Simulation summary

r²SCAN predicts that an O atom (bonded to 3 In and 1 Ga; 3.13 Å from the defect) at an O vacancy holding one H (charge +1; as H on metal; the missing O was bonded to 3 In; nearest metals In at 2.0 Å, In at 2.2 Å, In at 2.5 Å, Ga at 3.4 Å and In at 3.4 Å) in non-crystalline In-Ga oxide of metal composition In:Ga = 1:1 (remark: such values missed their lab check; a learned potential made the glass) has an electric quadrupole coupling constant C_Q of the O-17 nucleus of -2.43 MHz and an EFG asymmetry parameter η of 0.55.

r2SCAN+rVV10 gives HfCl4 adsorbed on bare GaAs(110) (coverage 0.74 per nm², intact) a shortest Hf_ads–Ga_surf bond distance of 3.21 Å, a shortest Hf_ads–As_surf bond distance of 2.96 Å, a shortest Cl_ads–Ga_surf bond distance of 2.46 Å and a largest change in Hf-Cl bond length on adsorption of 0.221 Å.

RPBE gives the Mg–vacancy pair (Mg_Al–V_Al) in alpha-Al (in the lowest form on its migration path) (remark: a rival form or path lies close; the same calculation in PBEsol missed its lab check) a lowest principal value of the force dipole tensor (positive when it dilates the crystal) of 0.4 eV, a P_2, elastic dipole tensor eigenvalue with P_1 ≤ P_2 ≤ P_3 (positive for expansion) of 0.4 eV and an elastic dipole tensor, max. principal value (> 0 for expansion) of 0.5 eV.

LAK gives GeRhZr [Pnma] (r2SCAN structure, axes b < a < c) a Fermi velocity averaged over the Fermi surface of 3.26 ×10⁵ m/s.

CCSD(T)//PBE0-D3(BJ) gives the gas-phase reaction BF2(OH) → BF2 + OH (remark: not checked against measurements) a ΔH_diss(298 K) of the bond of 628.1 kJ mol⁻¹.

RPBE//rev-vdW-DF2 gives the reaction W(N(CH3)2)* + H* → W* + HN(CH3)2* on Si-terminated tetragonal WSi2(112) (remark: this method puts whole depositions too far uphill) a Δ_rE for separately adsorbed species of 1.30 eV.

PBE0-D3(BJ)//ωB97X-D3(BJ) gives the gas-phase ion-pair formation e⁻ + SiMe3(OtBu) → SiMe3⁺ + OtBu⁻ + e⁻ (remark: not checked against measurements) a thermochemical threshold at 0 K of 9.35 eV.

LC-ωPBE-D3(BJ)/SMD//B3LYP-D4 gives Si–N bond cleavage in the silicon nitride cluster model Si(OH)₃-NH₂ by two HF molecules in aqueous solution (3 further explicit waters, etchant at 1 mol/L, its parts already together, associative path) (remark: this method missed its lab check; ωB97M-V's Si-N barriers are far below those from measured etch rates) an overall free-energy barrier ΔG‡ (25 °C, largest climb from the reactants or any earlier minimum) of 22.0 kJ mol⁻¹ and a log10 of the per-bond transition state theory rate in s⁻¹ at 25 °C with 1 M preformed etchant complex of 8.9.

PBEsol ΔSCF on r2SCAN+rVV10 geometries predicts that a C atom (in C3H7Cl2Si; bonded to 2 H and 2 C) of the adsorbed product of the step O-H* + Si(nPr)Cl3 → O-Si(nPr)Cl2* + HCl on hydroxylated α-Al2O3(0001), with 15.3 bridging OH per nm² (coverage 0.73 per nm²) (remark: its lab check passed, but had no case like this; the product may have lower forms) has an E_B(C 1s) (adsorbate-free surface E_vac = 0, calibrated to one experimental line) of 288.94 eV.

r²SCAN gives W-site Ag in amorphous W₂C (mean over sites) (remark: not checked against measurements; a learned potential made the glass; only 1 site gave a value; sites were chosen for an easy hop of the host's atom) an E_b(solute–V_W), neighbouring pair, positive for attraction of -0.71 eV, a ΔE‡ for the hop into a neighboring W vacancy of 0.77 eV and a vacancy-mechanism activation energy referenced to W self-diffusion, ΔE_m − E_b with E_b positive for attraction of 0.46 eV.

r2SCAN-D4//ωB97X-D3(BJ) predicts that the gas-phase dissociative ionization e⁻ + InMe2(SiMe3) → InMe(SiMe3)⁺ + CH3 + 2 e⁻ (remark: not checked against measurements) has a thermochemical threshold at 0 K of 7.81 eV.

r2SCAN+rVV10 predicts that the etch step (*NH)(*O)2SiF + HF(g) + HF(g) → (*O)2SiF2···*NH2 + HF(g) (HF adding across the Si-N back bond, with a second HF as the proton's relay; NH in place of one of the site's O neighbours) on hydroxylated α-cristobalite SiO₂(101) surface with a single-silanol density of 4.9 OH/nm² (1.63 nm² cell) has a ZPVE correction to the activation barrier from the adsorbed state of 0.01 eV, a zero-point correction to the apparent activation barrier, measured from the separated reactants of 0.17 eV, a ZPE correction to ΔE_coads of both molecules before reaction of 0.16 eV and a ZPVE correction to ΔE_rxn (separated products relative to separated reactants) of 0.16 eV.

r²SCAN predicts that a Ga atom (bonded to 4 O at 1.81 to 1.89 Å) (the higher in coupling of 2 such) in amorphous InGaZnO_x (In/Ga/Zn molar ratio 1/4/1) (defect-free, quenched sample 2) (remark: such values missed their lab check; a learned potential made the glass) has a ⁷¹Ga C_Q of 13.4 MHz and an EFG asymmetry parameter η of 0.79.

optB88-vdW//rev-vdW-DF2 predicts that CH₂N* ⟶ CH₂* + N* at the Ni-terminated (100) facet of δ-phase Ni₂Si (lattice constants b < a < c) (remark: the same calculation in rev-vdW-DF2 missed its lab check) has an energy barrier for the surface reaction from the adsorbed initial state of 1.41 eV.

HSE06-D3(BJ)//r2SCAN+rVV10 predicts that the etch step (*Si)2(*SiF)SiF + H2O(g) + H2O(g) → (*Si)2(*SiF)Si(OH) + HF(g) + H2O(g) (H2O replacing F, with a second H2O as the proton's relay) on Si(100)-(2×1), with one F on each dimer atom (1.18 nm² cell) (remark: not checked against measurements) has a simultaneous adsorption energy of both reactant molecules (below zero when bound) of -1.01 eV, an energy of reaction for infinitely separated reactants and products of 0.25 eV, a reaction energy before product desorption (relative to isolated reactants) of -0.78 eV and an E_des (both gaseous products together) of 1.02 eV.

rev-vdW-DF2 gives the reaction Mo(CO)5* → Mo(CO)4* + CO* on Mo(321) (remark: this method missed its lab check; the barrier may be too low, as DFT didn't follow the whole path) an energy barrier for the surface reaction from the adsorbed initial state of 0.18 eV.